First-principles data

r2SCAN on r2SCAN+rVV10 geometries run on a free-standing (001) film of 6 cation layers cut from polar orthorhombic (Pca21) HfO2, polar axis c, 1×2 cell, with 1 × (F⁻ added on the positive face and O replaced by F on the negative face) per 52 Å² cell (remark: not checked against measurements; includes the effect of the field from its faces' net charge; rough, as the bare film leaves this phase) finished: ΔE_rxn per surface charge pair for bare slab + HF → modified slab + H2O = 0.041 eV
HSE06 ΔSCF on r2SCAN+rVV10 geometries run on (101) surface of α-cristobalite SiO2 with a single-silanol density of 4.9 nm⁻², C atom (in a molecule with no bond to the surface; bonded to 3 H and C) of intact adsorbed acetic acid, 0.61 nm⁻² coverage (remark: not checked against measurements) finished: C 1s core-electron binding energy shift (ΔCEBE) relative to C bound to 3 H and C in an isolated AcOH molecule = -0.11 eV
DFT-PBEsol run on Mg-substituted wurtzite ZnO (66.7% cation-site substitution), (0001) thin film under +1% biaxial strain, one quasirandom Mg32Zn16O48 supercell (remark: not checked against measurements) finished: electromechanical coupling factor kt² = 26.7 %
PBEsol (partly with r2SCAN force constants) + T-matrix and Boltzmann transport run on sapphire (Al2O3), Mn incorporated on the Al sublattice, charge state +1, 3 unpaired electrons, free-carrier scattering neglected, directionally averaged (remark: the same calculation in r2SCAN missed its lab check on dopants that give free carriers; the defect's scattering is probably a little low; leaves out scattering by the defect's spin or reorientation) finished: n_defect for a 10% reduction in κ_L at room temperature = 1.3e+20 per cm³
RPBE//rev-vdW-DF2 run on elementary step CH3NH* + * → CH2NH* + H* on Cu(111) finished: activation energy (E_a) relative to the adsorbed reactant state = 1.17 eV
r2SCAN-D4//ωB97X-D3(BJ) run on gaseous P(OMe)3, name: trimethoxyphosphine (remark: not checked against measurements) finished: vertical ionization energy = 8.81 eV, adiabatic ionization energy = 7.82 eV
ωB97M-V//ωB97X-D3(BJ) run on reaction MgBr(OH)⁺(g) → Mg(OH)(g) + Br⁺(g) (remark: not checked against measurements) finished: fragmentation energy at 0 K = 5.53 eV
LDA on r2SCAN+rVV10 geometries run on Sn on the Al site at the 180° domain boundary on the (11-20) plane in wurtzite AlN, armchair inversion domain wall, charge state q = +1, areal defect density 1/(107 Å²), flat-wall motion (remark: not checked against measurements) finished: E_b of the pristine domain wall (same wall area) = 1.946 eV
RPBE run on single Zr vacancy at the mixed Al/Zr-terminated ZrAl(111) surface (CrB type), most stable bulk-truncated termination (remark: the same calculation in r2SCAN missed its lab check on pure metals' adatoms; its lowest form is Al vacancy plus Al on Zr's site; uses lower magnetic states in which it wasn't relaxed) finished: barrier height for migration along the [10-1] direction = 1.59 eV, Q_∥ (E_f + E_m) for diffusion parallel to [10-1], stoichiometric crystal at 300 °C = 2.37 eV, diffusion barrier along [10-1] measured from the lowest-energy metastable state on the pathway = 1.34 eV
ωB97M-V//ωB97X-D3(BJ) run on gas-phase dissociation Nb(NtBu)Cl⁺ → Nb(NtBu)⁺ + Cl (remark: not checked against measurements) finished: fragmentation energy at 0 K = 4.24 eV
PBE0-D3(BJ)//ωB97X-D3(BJ) run on polar dissociation of an isolated CoF2Cl molecule to CoF2⁺ and Cl⁻ by electron impact (remark: not checked against measurements) finished: thermodynamic threshold (T = 0 K) = 9.57 eV
r2SCAN ΔSCF run on Si-I, complex of a native Si interstitial and a substitutional Au dopant, charge -1, atom: Si with 1 Au at 2.29 Å and 3 Si at 2.32 Å, 2.3 Å from the defect (remark: such values missed their lab check; one k-point can split like atoms by about 0.3 eV; the frozen core may make Si's shifts 10 to 20% too large) finished: Si 2p XPS chemical shift relative to the defect-free host = -0.90 eV, initial-state contribution to the Si 2p core-level shift relative to the perfect crystal = -0.88 eV, final-state term of the Si 2p CLS (referenced to the defect-free bulk) = -0.02 eV